Crystal  Space group  System  Theory  Remark  Electron effective mass [m_e]
monoclinic AlScLu5LaO12  Cm, No. 8  -  r²SCAN  -  0.47
MgScSe2I  I-4m2  -  rev-vdW-DF2  doubtful  0.60
triclinic MoW2TeO12  P1, No. 1  -  PBEsol  doubtful  0.74
triclinic Hg2Cd10SeSTe10  P1, No. 1  -  PBEsol  doubtful: the gap is so narrow that the bands may be inverted  0.03
orthorhombic Rb3Cs3Cl3IBr2  Cmm2, No. 35  -  r²SCAN  -  0.34
Ge2SSe  P21/m  sheet, 4 layers  r²SCAN  -  1.81
monoclinic hafnium zirconium sulfide HfZrS4  C2/m, No. 12  two-dimensional crystal, 2 layers  r²SCAN+D3(BJ)  doubtful  0.53
rhombohedral cadmium titanium tin oxide Cd2TiSnO6  R3, No. 146  -  LDA  -  0.35
NaAgGeS3  P21  -  r²SCAN  -  0.32
rhombohedral SnPbSTe  R3m, No. 160  -  PBE  doubtful: the gap is so narrow that the bands may be inverted  0.13
orthorhombic Zn5S3SeTe  Imm2, No. 44  -  PBE  -  0.12
monoclinic HfSSe  P2/m, No. 10  two-dimensional crystal, 1 layer  optB88-vdW  -  0.32
monoclinic SnGe2O6  C2/c, No. 15  -  PBEsol  -  0.33
MgCN2  C2/m  -  mBJ  doubtful  1.02
YNbO4  P21  -  PBEsol  -  1.49
Zr3TiO8  I-42m  -  PBEsol  doubtful  2.75
monoclinic indium aluminum nitride InAlN2  Cm, No. 8  -  r²SCAN  -  0.19
monoclinic ZrHf2GeSi2N8  C2, No. 5  -  PBE  -  0.65
rhombohedral lanthanum yttrium aluminum oxide LaYAl2O6  R32, No. 155  -  PBEsol  -  1.30
orthorhombic tin zinc oxide Sn3ZnO4  Pmm2, No. 25  two-dimensional crystal, 2 layers  PBE+D3(BJ)  -  0.80
Bi2Te2S  R3m  sheet, 1 layer  PBE+D3(BJ)  -  0.11
rhombohedral V2BiTaLi4O12  R3, No. 146  -  r²SCAN  doubtful  3.05
MgZnSe2  P63mc  -  LDA  -  0.11
orthorhombic titanium orthosilicate  Cmmm, No. 65  -  LDA  -  0.83